## monoclinic HfNb$_2$C$_2$ (space group C2/m)
HISS results
density of states within about 0.4 eV of the Fermi energy: 0.231 states/eV per atom

## tetragonal CaIn$_6$Ga (space group P4/mmm)
DFT (r2SCAN) results
density of states within about 0.4 eV of the Fermi energy: 0.417 states/eV per atom

## tetragonal Hf$_2$Si (dihafnium silicide) (space group I4/mcm)
WC results
density of states within about 0.4 eV of the Fermi energy: 0.470 states/eV per atom

## tetragonal La$_5$Zn$_2$Sn (space group I4/mcm), neutral La interstitial (La$_\text{i}$), 32-atom cell
DFT (PBEsol) results
density of states within about 0.4 eV of the Fermi energy: 1.057 states/eV per atom

## monoclinic MgSc$_3$Ni$_8$ (space group Cm)
DFT (PBEsol) results
density of states within about 0.4 eV of the Fermi energy: 0.844 states/eV per atom

## monoclinic Zr$_2$TiGa$_2$ (space group C2/m), Mo substituting for Ti (Mo$_\text{Ti}$), 1 in 7
DFT (PBEsol) results
density of states within about 0.4 eV of the Fermi energy: 0.947 states/eV per atom

## tetragonal LaGa$_2$Al$_2$ (space group I4/mmm), Ge substituting for Al (Ge$_\text{Al}$), 5.56% Ge
DFT (PBEsol) results
density of states within about 0.4 eV of the Fermi energy: 0.435 states/eV per atom

## monoclinic CaY$_2$Au$_2$CuIn$_3$ (space group Cm), Li substituting for Au (Li$_\text{Au}$), 1 in 6
hybrid DFT (HSE06) results
density of states within about 0.4 eV of the Fermi energy: 0.413 states/eV per atom

## hexagonal Sc$_3$Ru$_2$IrAl$_3$ (space group P$\bar{6}$2m), neutral missing Ru atom (V$_\text{Ru}$), 27-atom cell
rSCAN results
density of states within about 0.4 eV of the Fermi energy: 0.633 states/eV per atom

## V2Se3 (space group P-1)
DFT (r2SCAN) results
remark: not the ground state
density of states within about 0.4 eV of the Fermi energy: 0.326 states/eV per atom
near-E$_F$ spin polarization: 95.86 %
maximum site-projected spin moment: 2.117 Bohr magnetons

## monoclinic La$_3$InO$_3$ (space group C2/m), neutral missing O atom (V$_\text{O}$) (site 3 of 3), 28-atom cell
DFT (PBEsol) results
remark: doubtful: it relaxed to a cell whose proportions differ from the given one's by over 8%
density of states within about 0.4 eV of the Fermi energy: 0.388 states/eV per atom

## V2W3CN4 (space group P3m1), neutral V-on-W antisite (site 3 of 3), 40-atom cell
DFT (PBEsol) results
remark: doubtful: the average over energy may be far from the value at the Fermi level itself, and can even change the other way
density of states within about 0.4 eV of the Fermi energy: 0.371 states/eV per atom

## trigonal LuPdAl (space group P31m), Au substituting for Pd (Au$_\text{Pd}$) (6-fold site), 1 in 9
v2-sregTM results
density of states within about 0.4 eV of the Fermi energy: 0.598 states/eV per atom

## spinel Mg$_2$VO$_4$
DFT (r2SCAN) results
remark: doubtful: this method may have relaxed the cell to another structure than the given one
density of states within about 0.4 eV of the Fermi energy: 0.192 states/eV per atom

## orthorhombic CaAg$_2$TeSe$_4$ (space group Imma), neutral missing Ag atom (V$_\text{Ag}$) (site 2 of 2), 32-atom cell
BEEF-vdW results
density of states within about 0.4 eV of the Fermi energy: 0.504 states/eV per atom

## ScCu2Al (space group Fm-3m), neutral Cu-on-Al antisite, 32-atom cell
r²SCAN-L results
density of states within about 0.4 eV of the Fermi energy: 0.440 states/eV per atom

## monoclinic HfZrFe$_2$Cu (space group Cc)
DFT (PBEsol) results
density of states within about 0.4 eV of the Fermi energy: 1.089 states/eV per atom
formation energy referenced to the C2/c phases of Zr$_2$Fe$_2$Cu and Hf$_2$Fe$_2$Cu: 0.735 meV per atom

## In4N3P (space group P3m1), neutral N vacancy (site 2 of 3), 32-atom cell
DFT (r2SCAN) results
density of states within about 0.4 eV of the Fermi energy: 0.130 states/eV per atom

## cubic TiPd$_7$ (space group Fm$\bar{3}$m), neutral missing Ti atom (V$_\text{Ti}$), 32-atom cell
TM results
density of states within about 0.4 eV of the Fermi energy: 1.134 states/eV per atom

## ZrAg2In (space group P4mm), neutral Ag-on-In antisite, 32-atom cell
DFT (r2SCAN) results
density of states within about 0.4 eV of the Fermi energy: 0.604 states/eV per atom

## triclinic Ti$_8$Ta$_2$C$_5$ (space group P$\bar{1}$)
DFT (r2SCAN) results
density of states within about 0.4 eV of the Fermi energy: 0.629 states/eV per atom

## orthorhombic Sn$_4$Sb$_3$Te (space group Cmmm), I substituting for Te (I$_\text{Te}$), 1 in 4
SOGGA11 results
density of states within about 0.4 eV of the Fermi energy: 0.462 states/eV per atom

## rhombohedral Hf$_2$CN (space group R3m), neutral missing Hf atom (V$_\text{Hf}$) (next to 3 C and 1 N), 28-atom cell
DFT (r2SCAN) results
density of states within about 0.4 eV of the Fermi energy: 0.220 states/eV per atom

## tetragonal Zr$_3$TiN$_4$ (space group I4/mmm), P substituting for N (P$_\text{N}$) (next to 1 Ti and 5 Zr), 1 in 16
DFT (r2SCAN) results
density of states within about 0.4 eV of the Fermi energy: 0.406 states/eV per atom

## tetragonal NiHfP$_2$ (space group P4/nmm), Co substituting for Ni (Co$_\text{Ni}$), 1 in 8
DFT (PBEsol) results
density of states within about 0.4 eV of the Fermi energy: 0.464 states/eV per atom
near-E$_F$ spin polarization: -12.17 %
net spin magnetization integrated over the cell: 1.535 Bohr magnetons
maximum site-projected spin moment: 0.742 Bohr magnetons

## Ba4PdCuZn2 (space group P-6m2), Li substituting for Zn (next to 3 Pd), 1 in 8
hybrid DFT (HSE06) results
density of states within about 0.4 eV of the Fermi energy: 0.722 states/eV per atom

## L12 AuCu3 (space group Pm-3m), W substituting for Cu, 1 in 24
DFT (r2SCAN) results
density of states within about 0.4 eV of the Fermi energy: 0.387 states/eV per atom

## TaIrSi (space group Pnma)
r²SCAN+SOC results
density of states within about 0.4 eV of the Fermi energy: 0.274 states/eV per atom

## trigonal FeMn$_2$CoNi$_8$ (space group P$\bar{3}$1m)
DFT (PBEsol) results
density of states within about 0.4 eV of the Fermi energy: 1.308 states/eV per atom
near-E$_F$ spin polarization: -19.59 %
arithmetic mean of the Voigt and Reuss shear moduli: 96.07 GPa
Young's modulus E in the Hill approximation: 246.0 GPa
stiffness matrix element C11: 313.8 GPa
stiffness matrix element C12: 132.3 GPa

## tetragonal NiAg$_2$Al$_4$ (space group I4mm), neutral Ni on the Ag site (Ni$_\text{Ag}$) (site 2 of 2), 35-atom cell
DFT (PBEsol) results
density of states within about 0.4 eV of the Fermi energy: 0.396 states/eV per atom

## TaZn2 (space group P63/mmc)
HSE12 results
remark: doubtful: the average over energy may be far from the value at the Fermi level itself, and can even change the other way
density of states within about 0.4 eV of the Fermi energy: 0.339 states/eV per atom

## La4InCl5 (space group P-1), Se substituting for Cl (site 2 of 3), 1 in 20
DFT (PBEsol) results
density of states within about 0.4 eV of the Fermi energy: 0.534 states/eV per atom